Q: What does N12 give for a platinum substitutional on nickel in a sheet of Sn2NiF6 (1/4 substitution) (remark: doubtful)?
A: The E_vac − E_CBM is 5.37 eV.

Task: estimate the r2SCAN meta-GGA result for a neutral F vacancy in a sheet of ZrP2O6F2 (33-atom cell, from the pure elements).
Answer: formation enthalpy 5.40 eV

Q: What does HSE06 hybrid DFT give for Hg5Se3Te2(100) surface in Imm2 (8.9 Å thick) (remark: doubtful: the cells may differ in a second way, such as a distortion that only some of them made, so their differences needn't come from the stated change)?
A: The theoretical energy gap is 1.32 eV.

Task: estimate the HSE06 hybrid DFT result for Ca3STe2(11-20) surface in P-3m1 (4.3 Å thick).
Answer: theoretical energy gap 3.11 eV

Q: What does DFT-LDA give for TaCo2Ni in I-4m2?
A: The magnetic moment per atom is 0.34 μB per atom.

Q: What does r²SCAN+SOC give for Sr2IrAuIn4(010) surface in Amm2 (11.2 Å thick) (remark: doubtful: it includes the strain energy of another functional's geometry)?
A: The E_surf is 0.97 J/m2.

Task: estimate the N12 result for La2RhAl4Ge2(100) surface in I4/mmm (8.5 Å thick).
Answer: work function Φ 3.25 eV

Q: What does HSE06 hybrid DFT give for Ca3Mg4Sc(110) surface in P4/mmm (10.7 Å thick)?
A: The theoretical energy gap is 0.00 eV.

Task: estimate the HSE06 hybrid DFT result for the neutral bismuth vacancy (site 1 of 2) in Bi3InS6 in Cmc21 (40-site supercell, all Δμ = 0 relative to the elemental phases) (remark: doubtful: it includes the strain energy of another functional's geometry).
Answer: formation enthalpy 3.71 eV

Q: What does HSE06 hybrid DFT give for a neutral O vacancy (site 2 of 8) in Mg3Ga2SnO8 in Cm (28-atom cell, from the pure elements)?
A: The formation enthalpy is 4.83 eV.

Task: estimate the GAM result for CaLaSi2(001) surface in Cmcm (13.1 Å thick).
Answer: work function Φ 3.58 eV

Task: estimate the DFT-LDA result for PdCrO4 in I41md (remark: doubtful: it includes the strain energy of another functional's geometry).
Answer: formation enthalpy -1.52 eV/atom

Q: What does HSE06 hybrid DFT give for the neutral antimony vacancy in Ga5PAs2Sb2 in I-4m2 (30 atoms/cell)?
A: The theoretical widest DOS gap near the Fermi level E_F is 0.426 eV and the theoretical energy gap between occupied and unoccupied states is 0.000 eV.

Task: estimate the PET-OMAD-S (machine-learned potential) result for a neutral Ti-on-Nb antisite in TiNbWRu in Pmmm (32-atom cell, from the pure elements).
Answer: formation enthalpy -0.25 eV

Q: What does DFT-LDA give for yttrium orthoniobate(010) surface in P2/c (16.2 Å thick)?
A: The E_vac − E_CBM is 4.15 eV.

Task: estimate the HSE06 hybrid DFT result for a bismuth substitutional on antimony in Zn3SbI3 in Pm (1/4 substitution) (remark: doubtful: it includes the strain energy of another functional's geometry).
Answer: substitutional energy 0.52 eV